Compound	Symmetry	Functional	R at λ = 450 nm [%]	R at λ = 550 nm [%]	R at λ = 633 nm [%]	R at λ = 650 nm [%]
Ag2 Ba3 Pd2 Zn4	P-3m1	DFT (r2SCAN)	55	57	58	59